DFT results

Task: estimate the LAK on r2SCAN geometries result for an O atom (bonded to 1 In, 1 Ga and 1 Zn; 3.22 Å from the defect) at an O vacancy (charge +2; the missing O was bonded to 2 Ga and 1 Zn; nearest metals Ga at 2.3 Å, Ga at 2.8 Å, Zn at 3.4 Å and In at 4.0 Å) in low-density amorphous InGaZnO₄ (5.24 g/cm³) (remark: such values missed their lab check; a learned potential made the glass).
Answer: ¹⁷O quadrupole coupling C_Q (eQV_zz/h) 4.09 MHz